Formula & Symmetry & Method & Calculated direct gap E$_{g}$^dir [eV] & Density [g/cm³] & Energy relative to the most stable decomposition products [meV atom⁻¹] \\
\hline
LiNiNbO4 & P4122 & HSE06 hybrid DFT & 4.76 & 4.80 & 23 \\